Simulation summary

InGaZnO4 (space group No. 10), Co incorporated on the Ga sublattice, Ga and Zn ordered in rows, charge 0, spin 2, about Cs symmetry, nucleus: O with 1 Ga at 1.88 Å, 2 Zn at 1.97 Å and 1 Co at 2.16 Å, 2.16 Å from the atom with the most spin / PBEsol on HSE06 geometries / ¹⁷O A_iso: -9.22 MHz / ¹⁷O anisotropic HFCC A_aniso (A∥ = A_iso + 2A_aniso): -3.99 MHz / integrated spin magnetization in the atom's Voronoi volume: 0.085 electrons
amorphous fluorinated silicon oxide (SiOF) with 7 at.% fluorine (simulation cell Si36F8O68), one Ar atom, guest stationary in the most stable position of one cell, its centre 3.13 Å from the nearest atom of the empty glass, nearest guest–host pair Ar–O at 3.19 Å / r²SCAN+rVV10 (remark: the glass is a bond-switching model) / Bader topological charge of Ar: 0.00 e / max. glass-atom displacement: 0.07 Å / E_strain (glass): 0.01 eV
amorphous multicomponent oxide with In, Ga and Zn cations in a mole ratio of 1:3:6, In atom (neighbours O at 2.06, 2.11, 2.13, 2.18 and 2.22 Å; nearest metal Zn at 2.99 Å; 3.53 Å from the defect) at an O vacancy (charge +1; the missing O was bonded to 3 In and 1 Zn; nearest metals In at 2.3 Å, Zn at 2.5 Å, In at 2.5 Å, In at 2.6 Å and In at 3.0 Å) / r2SCAN (remark: a learned potential made the glass; it may ionize in a larger cell; this form is never the stable one in HSE06) / s-channel spin population in the atom's projector augmented-wave sphere: 0.004 electrons / α minus β p-electron population in the atom's PAW sphere: 0.000 electrons / local d spin magnetization in the PAW sphere: 0.000 electrons
gas-phase reaction SiH3Cl + HF → SiH2FCl + H2 / CCSD(T)//PBE0-D3(BJ) (remark: not checked against measurements; the barrier from the reactants' complex may be much higher) / enthalpy of activation, ΔH‡, at T = 298 K for a single step, with separated reactants as the zero of enthalpy: 125.8 kJ/mol
CH3C(ads) → CH2C(ads) + H(ads) on IrAl(110) with mixed Al/Ir termination / harmonic transition-state theory on optB88-vdW//rev-vdW-DF2 (remark: the same calculation in rev-vdW-DF2 missed its lab check on barriers) / log10 of the forward rate constant in s⁻¹ at 200 °C: 4.0 / log10 of the forward rate constant in s⁻¹ at 300 °C: 5.4 / log10 of the forward rate constant in s⁻¹ at 400 °C: 6.3 / 300 °C reverse rate constant per site at unit coverages, log10(k/s⁻¹): 5.1
(110)-oriented germanium with hydrogen surface termination outside the reaction site, band of the Si-H stretch of SiH2 bonded to C and Ge (2 modes per cell) at the reacting site after the step SiH3CH3(g) → SiH2CH3* + H* (at two bonded surface atoms (bare Ge and bare Ge)), in-plane cell area of 1.4 nm² / rev-vdW-DF2 (remark: the product may have lower forms) / intensity-weighted band center in the harmonic approximation: 2122 cm^-1
gas-phase dissociative ionization e⁻ + Al(nPr)Cl → AlCl + nPr⁺ (rearranged) + 2 e⁻ / PBE0-D3(BJ)//ωB97X-D3(BJ) (remark: not checked against measurements) / 0 K thermochemical limit for the reaction: 8.57 eV
amorphous oxide of In and Ga in the atomic ratio 1:1, Ga atom (bonded to 6 O; 3.69 Å from the defect) at an O vacancy holding one H (charge +1; as H on metal; the missing O was bonded to 4 In; nearest metals In at 2.2 Å, In at 2.3 Å, In at 2.4 Å, In at 2.5 Å and In at 3.7 Å) / HSE06 on r²SCAN geometries (remark: such values missed their lab check; a learned potential made the glass) / ⁷¹Ga QCC (C_Q): 26.9 MHz
gaseous tetrafluoroethylene (C2F4), C atom (bonded to 2 F and C; one of 2 alike), free molecule / RPBE ΔSCF on r²SCAN+rVV10 geometries / carbon 1s ionisation energy referred to the vacuum level and calibrated against one measured line: 296.01 eV / C 1s XPS peak shift in binding energy, referenced to C with 4 bonded H neighbours in CH4 vapour: 5.17 eV
AlCl2(ads) → AlCl(ads) + Cl(ads) on CoAl(110) with mixed Al/Co termination / RPBE//rev-vdW-DF2 / forward activation barrier from the adsorbed reactant: 0.23 eV
otherwise H-covered Si(001)-2×1, with one Ge atom just under the site, reaction Si2H6(g) → SiH3* + SiH3* (dissociative adsorption) at the two atoms of one dimer (bare Si and bare Si), 2.36 nm² cell / transition-state theory on ωB97M-V//r²SCAN+rVV10 with a CCSD(T) cluster correction (remark: r2SCAN+rVV10 missed its lab check on barriers) / common logarithm of the barrier-crossing frequency per free site, in s⁻¹, from the gas at 1 Torr and 400 °C: 0.5 / common logarithm of the barrier-crossing frequency per free site, in s⁻¹, from the gas at 1 Torr and 600 °C: 0.8 / common logarithm of the barrier-crossing frequency per free site, in s⁻¹, from the gas at 1 Torr and 800 °C: 1.0 / common logarithm of the barrier-crossing frequency per free site, in s⁻¹, from the gas at 1 Torr and 1000 °C: 1.2 / log10(k/s⁻¹) from the adsorbed state at 400 °C: 8.3 / log10(k/s⁻¹) from the adsorbed state at 600 °C: 9.2
Si0.75Ge0.25(001)/SiO2 heterostructure with the Si0.75Ge0.25 epitaxially strained to Si, Si atom (bonded to 2 Si at 2.35 to 2.36 Å and 1 Ge at 2.37 Å; 2.3 Å from the defect's centre; 3.4 Å into the Si0.75Ge0.25 from the interface) at a Si vacancy (charge -1; spin moment 1 μB; 4.8 Å into the Si0.75Ge0.25 from the interface) in a stack / r²SCAN ΔSCF on HSE06 geometries (remark: atoms' shifts narrowly missed their lab check; one small model of the interface; the alloy is an ordered stand-in; the mean of any spin-split line; includes a move of the unpaired electrons, which photoemission may not show; the frozen core made Si's shifts 12% too large in test molecules; not converged with the cell's size) / Si 2p CLS vs. the same atom with the defect absent: -1.00 eV
CCHCHC(C)O on Rh(211) / rev-vdW-DF2 / net QTAIM charge on the adsorbate: -0.99 e / adsorbate-induced work function change, one adsorbate per 1.07 nm²: -0.16 eV / harmonic ν_max of the adsorbate: 3059 cm^-1
NiAl(110) with 4.3 F per nm² on its terrace, etch step *NiF + *F → NiF2(g) (the Ni is an adatom, and takes F from the terrace), surface area of 0.92 nm² per cell / RPBE//r²SCAN+rVV10 (remark: not checked against measurements; a higher saddle may lie on the way; the open-shell product is less sure) / max_(i<j) (E_j − E_i) along the reaction path, including desorption: 2.68 eV
MoO2Cl2 adsorbed on bare Ni(111), coverage 1.20 per nm², intact / r²SCAN+rVV10 (remark: this method missed its lab check; at best metastable, as a reacted form is lower in r2SCAN+rVV10) / energy of adsorption, negative when adsorption is favorable: -2.45 eV
gas-phase reaction [MoEt4]2 → 2 MoEt4 / ωB97M(2)//PBE0-D3(BJ) (remark: not checked against measurements; a ground state's spin is unsure; the dimer is a loose pair) / dissociation enthalpy at 298 K: 19.7 kJ/mol
breaking of the Ge-O bond in a cluster model of SiGe, GeH2(SiH3)-OH, by HF with H3O⁺ participation in the aqueous phase, associative route in 1 M pre-associated etchant with 3 extra explicit solvent waters / r²SCAN-D4/SMD//B3LYP-D4 (remark: this method missed its lab check; the change with temperature is unreliable; rough, as its top isn't a saddle) / lg(k/s⁻¹) per bond from Eyring theory at 80 °C and c(preassociated etchant) = 1 mol/L: 6.4
SiO2(101) (α-cristobalite, 4.9 single silanols/nm²), band of the Hf-N stretch of N bonded to two C and Hf (mixed with the rock of CH3 bonded to N; the 2nd highest in wavenumber of 3 such; one mode per cell) at the reacting site after the step O-H* + Hf(NEtMe)4 → O-Hf(NEtMe)3* + HNEtMe, in-plane cell area of 1.6 nm² / rev-vdW-DF2 (remark: not checked against measurements; the product may have lower forms) / infrared band strength per cell for out-of-plane polarisation: 1.9 km/mol
thiophene adsorbed on β-Si3N4(0001) with 6.0 NH2 and 6.0 NH per nm², coverage 0.67 × 10¹⁴ cm⁻², molecular state / ωB97M-V//r²SCAN+rVV10 (remark: not checked against measurements) / energy of adsorption, negative when adsorption is favorable: -0.44 eV
3-atom silver nucleus on the clean TiC(100) surface, most stable cluster geometry obtained, surface reaction not included / r²SCAN+rVV10 (remark: this method missed its lab check) / cluster binding energy per atom vs. separated adatoms on the surface (positive = bound): 0.49 eV / binding energy of one atom to the rest of the adsorbed cluster, relative to an isolated adatom (positive if bound): 0.96 eV / energy per metal atom referenced to the bulk phase of the metal: 0.86 eV / mean adsorption energy per atom relative to free atoms (positive = exothermic): 2.31 eV
Si–N bond cleavage by HF2⁻ at SiF2-NH in the SiF2NH(SiH2NH)2 ring (silicon nitride cluster model) in aqueous solution, 3 extra explicit H2O, [etchant] = 1 M, associative pathway / ωB97M-V/SMD//B3LYP-D4 (remark: this method missed its lab check) / ΔE_elec of the reactant complex vs. separated reactants: -32.6 kJ/mol / ΔE_elec of TS1 (Si–F formation, H transfer) vs. separated reactants: -27.6 kJ/mol / electronic energy of intermediate 1 (adduct) referenced to the infinitely separated reactants: -58.7 kJ/mol / electronic energy of the second transition state relative to the separated reactants (Si-O forms and H transfer): -14.4 kJ/mol / electronic energy ΔE of intermediate 2 (adduct) referenced to the free reactants: -82.5 kJ/mol / ΔE‡_elec (separated reactants → TS3, Si–N bond rupture with H transfer): -73.7 kJ/mol
amorphous-phase Al2O3, one Ne atom, min.-energy site, 1 cell, d(center–nearest atom) = 2.58 Å in pristine glass, min. contact d(Ne···O) = 2.65 Å / r²SCAN on r²SCAN+rVV10 geometries (remark: not checked against measurements; a learned potential made the glass) / binding energy of the dissolved species in the host (free gas as zero, negative if bound): 0.14 eV
TiF4 on Si/Ti-terminated Ti5Si3(0001) / detailed balance with unit sticking on r²SCAN+rVV10//rev-vdW-DF2 (remark: the same calculation in rev-vdW-DF2 missed its lab check on binding energies; run without spin, with rev-vdW-DF2's change with spin added; the program warned about an electronic state) / desorption rate constant at 200 °C, log10(k/s⁻¹): -11.8 / desorption rate constant at 300 °C, log10(k/s⁻¹): -6.8 / desorption rate constant at 400 °C, log10(k/s⁻¹): -3.4
HF2⁻-induced Ge–O bond breaking in the oxidized-SiGe model compound Ge(OH)3-OSi(OH)3 in water, 3 extra explicit H2O, [etchant] = 1 M, associative pathway / PBE0-D3(BJ)/SMD//B3LYP-D4 (remark: this method missed its lab check) / Δ‡G at 25 °C (greatest increase from the reactants or any preceding local minimum, counting those off the path): 28.0 kJ/mol / log10 of the Eyring rate constant per bond (s⁻¹) at 25 °C and 1 M etchant: 7.9